Task: estimate the PBE result for rhombohedral HfTaC2 (R-3m).
Answer: formation energy -0.86 eV per atom

Q: What does SevenNet-0 (machine-learned potential) give for cubic IrAu3N (Pm-3m)?
A: The formation energy is 1.12 eV per atom.

Task: estimate the PBE result for orthorhombic In3AlP2N2 (Amm2).
Answer: formation energy -0.07 eV per atom

Q: What does PBEsol give for MoN (F-43m)?
A: The formation energy is -0.18 eV per atom.
Measurements on MoN (phase not stated) find a formation enthalpy of -70 kJ/mol.

Q: What does LDA give for NbV3S8 (C2/m) (remark: doubtful: it includes the strain energy of another functional's geometry)?
A: The formation energy is -1.01 eV per atom.

Task: estimate the r2SCAN result for trigonal CdHgSeTe (P3m1).
Answer: formation energy -0.43 eV per atom

Task: estimate the PBEsol result for K2AuGaCl6 (Fm-3m).
Answer: formation energy -1.25 eV per atom

Task: estimate the AM05 result for KCd4La (F-43m) (remark: doubtful: it includes the strain energy of another functional's geometry).
Answer: formation energy -0.12 eV per atom

Q: What does PBEsol give for tetragonal Ta3Mo3N4 (P4mm)?
A: The formation energy is -0.91 eV per atom.

Task: estimate the PBEsol result for orthorhombic LaSn2 (Cmce).
Answer: formation energy -0.58 eV per atom

Task: estimate the LDA result for rhombohedral Na4MnSiF12 (R-3m) (remark: doubtful: it includes the strain energy of another functional's geometry).
Answer: formation energy -3.00 eV per atom

Q: What does WC give for In2GaAlSb4 (Cm) (remark: doubtful: it includes the strain energy of another functional's geometry)?
A: The formation energy is -0.09 eV per atom.

Task: estimate the PBE+D3(BJ) result for triclinic YTaBr7Cl (P1).
Answer: formation energy -1.54 eV per atom

Q: What does PW91 give for tetragonal BaFe2SnO6 (P4/mmm) (remark: doubtful: it includes the strain energy of another functional's geometry)?
A: The formation energy is -1.63 eV per atom.

Q: What does r2SCAN give for LaNbO4 (Cmmm)?
A: The formation energy is -3.20 eV per atom.

Q: What does PBE give for rhombohedral Li2SbNbO6 (R3)?
A: The formation energy is -2.14 eV per atom.

Task: estimate the PBE result for cubic MgCdAl4O8 (F-43m).
Answer: formation energy -2.70 eV per atom

Q: What does PBE+U give for SrNi2Bi2O8 (R-3)?
A: The formation energy is -1.44 eV per atom.

Task: estimate the r2SCAN result for orthorhombic AlVO4 (Cmmm).
Answer: formation energy -2.76 eV per atom

Q: What does PBEsol give for orthorhombic Pb4Sn2Ta2O13 (Imm2)?
A: The formation energy is -2.00 eV per atom.

Q: What does PBE give for rhombohedral Ga3V2As3 (R32) (remark: doubtful: it includes the strain energy of another functional's geometry)?
A: The formation energy is 0.01 eV per atom.

Q: What does PET-OMat-S (machine-learned potential) give for monoclinic Ti2MoGeSi5 (Cm)?
A: The formation energy is -0.38 eV per atom.

Q: What does PET-OMat-S (machine-learned potential) give for Co2Ni2Al3 (R-3m)?
A: The formation energy is -0.12 eV per atom.

Q: What does PBE+U give for tetragonal Ba2SrV2O6 (I4/mmm)?
A: The formation energy is -2.83 eV per atom.